Computed values

| Compound | Space group | Case | Functional | Result | measured |
|---|---|---|---|---|---|
| CuClI | P-1 | -0.75% uniaxial strain parallel to [100] | r2SCAN+D3(BJ) | density of states within about 0.2 eV of the Fermi level 0.555 states/eV per atom; energy relative to the unstrained cell 0.179 meV/atom; uniaxial stress, positive in tension -0.183 GPa | - |
| MnPd4Cu3Ni | Fmm2 | P = 6 GPa | DFT-r2SCAN | volume 12.9 Å³ per atom | - |
| ordered Ba0.5Sr0.5Cl2 | P4/mmm | +2.4% biaxial strain parallel to (110) | PBE0 | calculated band gap 6.87 eV | - |
| Ti2ZnGa3 | Cmmm | -1.5% uniaxial strain along [100], other dimensions held | DFT-PBEsol | density of states within about 0.2 eV of the Fermi level 0.437 states/eV per atom; energy relative to the unstrained cell 2.343 meV/atom; uniaxial stress, positive in tension -3.379 GPa | - |
| SnTe | - | sheet | DFT (LDA) | calculated band gap 0.53 eV | - |
| K2Te5 | C2/m | - | DFT-r2SCAN | bulk modulus 17 GPa | - |
| graphitic ZnO | - | - | DFT-HSE06 | calculated smallest direct gap 2.757 eV | ZnO (wurtzite, P63mc): band gap = 3.2 eV |
| Ti4CrNi3 | P4/mmm | - | DFT-PBEsol | density of states within about 0.2 eV of the Fermi level 1.219 states/eV per atom | - |